Calculated properties

ZnInGaTeS3 in P1 by r²SCAN+rVV10 shifted to the HSE06 gap → refractive index at 589 nm (at 38° from a) 2.67, refractive index at 589 nm (at 35° from c) 2.69, refractive index at 589 nm (at 35° from b) 2.73